Calculated properties

| Compound | Space group | Functional | Result |
|---|---|---|---|
| GaCo2Ca | P6_3/mmc, no. 194 | r²SCAN | nearest neighbours (Co–Ga) 2.39 Å; nearest neighbours (Ca–Co) 2.74 Å |
| AlAg2Ba2 | C2/c, no. 15 | r²SCAN | nearest neighbours (Ag–Al) 2.78 Å; nearest neighbours (Ba–Ag) 3.41 Å |